DFT results

| Formula | Space group | System | Functional | Result |
|---|---|---|---|---|
| Mo<sub>x</sub>W<sub>1−x</sub>S<sub>2</sub> (x = 0.256) | R3m | random solid solution | r2SCAN+rVV10 | average nearest-neighbor distance d(Mo–S) 2.41 Å; average nearest-neighbor distance d(W–S) 2.41 Å |
| Ge<sub>x</sub>Mg<sub>1−x</sub>Te (x = 0.756) | R3m | random solid solution | r2SCAN+rVV10 | average nearest-neighbor distance d(Ge–Te) 3.01 Å; average nearest-neighbor distance d(Mg–Te) 2.99 Å |